monoclinic HfO2 (P21/c), Nb on Hf's site next to a vacancy of Hf | HSE06 (remark: Nb_Hf–v_Hf(-4) may not be converged; Nb_Hf–v_Hf can rearrange into a lower defect; v_Hf(-4) may not be converged) | pairing energy (energy cost of separating the pair) for (Nb(Hf)-V(Hf))[-4] from Nb(Hf)[0] + V(Hf)[-4] 0.42 eV